Simulation summary

Task: estimate the DFT (LDA) result for MnFeNiGa in F-43m.
Answer: volume 11.0 Å³ per atom

Q: What does B3PW91 give for Rb3NaRu2O8 in P-3m1?
A: The calculated gap between filled and empty levels is 2.660 eV and the largest spin moment on one atom is 1.113 μB.

Q: What does DFT-PBEsol give for Si substituting for Ga in Mg2PtGaO6 in R3 (1 in 4)?
A: The substitution energy is -3.00 eV.

Task: estimate the DFT-r2SCAN result for neutral Os on the Fe site in double perovskite Ca2FeOsO6 (40-atom supercell) (remark: doubtful).
Answer: net spin moment of the cell 24 μB and largest spin moment on one atom 3.976 μB

Task: estimate the HSE12s+SOC result for a sheet of TaWReS6 in Cm (2-layer-thick film) (remark: doubtful).
Answer: electron affinity 4.48 eV

Task: estimate the DFT-r2SCAN result for the (010) face of Rh3CuZn2 in Cmmm (18.9 Å thick).
Answer: density of states within about 0.2 eV of the Fermi level 1.108 states/eV per atom

Q: What does rev-vdW-DF2 give for OsHBrCl5 in Cm?
A: The largest spin moment on one atom is 1.802 μB and the energy of mixing from OsHBr6 and OsHCl6 in the C2/m structure is -3.167 meV/atom.

Q: What does DFT-r2SCAN give for NiIn3 in P42/mnm?
A: The lowest optical phonon at the zone centre (negative if imaginary) is 20.79 cm⁻¹.

Task: estimate the DFT-r2SCAN result for a neutral P vacancy in Sc4PS4 in I4/m (36-atom cell, from the pure elements).
Answer: formation energy 3.13 eV

Q: What does DFT-r2SCAN give for an Au substitutional on Ag in Ni4AgIn in F-43m (1 of 4 replaced) (remark: not the ground state; doubtful)?
A: The density of states within about 0.4 eV of the Fermi level is 0.992 states/eV per atom.

Q: What does DFT-HSE06 give for ordered Ga0.4Al0.6Sb in I-4m2?
A: The calculated smallest direct gap is 1.473 eV.

Q: What does PET-MAD-S 1.6 (machine-learned potential) give for neutral N on the C site (site 1 of 2) in Zr5C4N in Immm (30-atom host supercell, chemical potentials taken from the elemental phases)?
A: The formation energy is -2.11 eV.

Task: estimate the PET-MAD-S 1.6 (machine-learned potential) result for a Se substitutional on As (site 1 of 4) in GaAl4NAs4 in Cm (1 of 20 replaced).
Answer: substitution energy -0.61 eV

Task: estimate the DFT-r2SCAN result for Mn2Pd3Ag6 in C2/m.
Answer: volume 16.2 Å³ per atom

Task: estimate the DFT-r2SCAN result for a Zn substitutional on Ga in KGaSb4 in Pnma (1 of 8 replaced).
Answer: lattice constant a 10.51 Å, lattice constant b 4.211 Å, lattice constant c 18.10 Å, mean distance from the doped site to its 4 nearest neighbours 2.692 Å and change in volume per atom -0.173 %

Task: estimate the MS2 result for a S substitutional on P in BaSrPd2P2 in P-3m1 (1 of 8 replaced) (remark: doubtful: it includes the strain energy of another functional's geometry).
Answer: substitution energy -1.00 eV